| crystal | system | functional | remark | result |
|---|---|---|---|---|
| OH-covered amorphous SiO2 (4.1 nm⁻²) | etch step (*O)3Si(OH) + HF(g) → (*O)3SiF + H2O(g) (HF replacing OH), at a site where one Si atom starts bonded to O at 1.60, O at 1.63, O at 1.64, O at 1.64 Å, 1.45 nm² cell | r2SCAN+rVV10 | one patch of a glass that a learned potential made; one site of one small amorphous model; the surface is metastable, as it has a lower form | transition-state Bader charge of the reacting Si atom 3.34 e; transition-state Bader charge of the reacting O atom -1.37 e; transition-state Bader charge of the reacting F atom -0.80 e; transition-state Bader charge of the reacting H atom 0.68 e |
| β-Si3N4(0001) surface with OH and NH densities of 6.0 and 6.0 nm⁻², respectively | reaction O-[C4H12NSi]* + MoO2Cl2 → O-MoOCl2(O[C4H12NSi])* at a full inhibitor layer of bis(dimethylamino)dimethylsilane (bound by SiMe2(NMe2)2 + H* → SiC4H12N* + C2H7N; 2.0 per nm²), less one molecule per cell,, 1.50 nm² cell | r2SCAN+rVV10 | the slab has a lower form | transition-state Bader charge of the reacting Si atom 3.01 e; transition-state Bader charge of the reacting Mo atom 2.56 e |